r2SCAN meta-GGA run on monoclinic W₃MoS₄Te₄ in Pm, No. 6 (remark: doubtful) finished: density of states within about 0.4 eV of the Fermi level = 0.243 states/eV per atom
DFT (PBEsol) run on monoclinic IrRhPd₂(010) surface in C2/m, No. 12, 4.1 Å thick film finished: work function = 4.8 eV
DFT (PBEsol) run on trigonal Ga₃PAs₂ in P3m1, No. 156, neutral V_Ga (next to 1 As and 3 P), 24-atom supercell under +0.5% (0001) biaxial strain ({111} of the parent cubic lattice), pure-element chemical potentials (remark: doubtful: it includes the strain energy of another functional's geometry) finished: formation energy = 3.9 eV
DFT (PBEsol) run on hexagonal tungsten mononitride in P6₃mc, No. 186, neutral V_W, W-rich case, periodic cell with 36 atoms finished: formation energy = 2.3 eV
PET-OMAD-S (machine-learned potential) run on monoclinic LaPt₃Si in Pm, No. 6, neutral V_Si, 30 atoms per supercell, pure elements as reference finished: formation energy = 2.7 eV
DFT-LDA run on CoNi₂, (0001) slab, approx. thickness: 12 Å, orientation: {111} (parent cubic basis) finished: density of states within about 0.2 eV of the Fermi level = 1.319 states/eV per atom, spin polarisation near the Fermi level = -74.70 %, largest spin moment on one atom = 1.685 μB
DFT (PBEsol) run on tetragonal CoNi₃ in I4/mmm, No. 139 finished: formation energy = 0.0 eV/atom
rev-vdW-DF2 run on orthorhombic SnGePI in Pmn2₁, No. 31 finished: theoretical band gap = 0.9 eV
PBE+D3(BJ) run on 2H-molybdenum disulfide in P6₃/mmc, No. 194, In_Mo, 1-in-8 doping, with +1% equibiaxial strain parallel to (0001) finished: lattice constant a = 3.179 Å, lattice constant c = 11.99 Å, mean distance from the doped site to its 6 nearest neighbours = 2.535 Å, change in volume per atom = -0.327 %
DFT (PBE) run on trigonal WMoN₂(112̄0) surface in P3m1, No. 156, 4.4 Å thick film finished: density of states within about 0.2 eV of the Fermi level = 0.418 states/eV per atom
DFT (PBE) run on Ti2SiSn in Pmn21, (100) surface, 7.6 Å film finished: mean distance to the nearest neighbour = 2.621 Å, distance between the film's outermost nuclei = 6.347 Å, shortest distance between two atoms = 2.563 Å
DFT-LDA run on PbSi5C6 in P31m, (10-10) surface, 14.4 Å film finished: electron affinity = 4.6 eV